Simulation summary

Ta₁₆S₃₁ (R3m, #160)
functional: r2SCAN meta-GGA
bulk elastic modulus: 37 GPa

pucherite (BiVO₄)
functional: r2SCAN meta-GGA
bulk elastic modulus: 89 GPa
experiment: BiVO4 (C2/c): bulk modulus = 150 GPa

Nb₃AlSi₂Sb₃ (Pmmn, #59)
functional: r²SCAN+rVV10
bulk elastic modulus: 140 GPa

Cu₃Ge₂Nb₂O₁₂ (C2/m, #12)
functional: r²SCAN+U
bulk elastic modulus: 232 GPa

AlPa₂TaN₆ (P2₁/c, #14)
functional: r2SCAN meta-GGA
bulk elastic modulus: 241 GPa

TiNb₂B₆ (R3̄m, #166)
functional: r2SCAN meta-GGA
bulk elastic modulus: 286 GPa

Cu₁₁Au₇Si₂ (P4/mmm, #123)
functional: r2SCAN meta-GGA
bulk elastic modulus: 159 GPa

RhPd3Bi8 (R-3)
functional: r²SCAN+rVV10
bulk elastic modulus: 87 GPa

CsInSe (Cmcm, #63)
functional: r2SCAN meta-GGA
bulk elastic modulus: 22 GPa

MgBeF₄ (Cmcm, #63)
functional: r²SCAN+rVV10
bulk elastic modulus: 63 GPa

CaAlCrO₄ (P1̄, #2)
functional: r2SCAN meta-GGA
bulk elastic modulus: 162 GPa

Mg₃Co₄ZnGe₃Sb (P4/nmm, #129)
functional: r2SCAN meta-GGA
bulk elastic modulus: 92 GPa

BaNi₄O₈ (R3̄m, #166)
functional: r²SCAN+U
bulk elastic modulus: 98 GPa

Li2Sr4BiAsTe2 (Pmmn)
functional: r²SCAN+rVV10
bulk elastic modulus: 37 GPa

BaLaNi₄In₄ (P2/m, #10)
functional: DFT (PBEsol)
bulk elastic modulus: 68 GPa

Ca₉Fe₂N₈ (C2/m, #12)
functional: r2SCAN meta-GGA
bulk elastic modulus: 57 GPa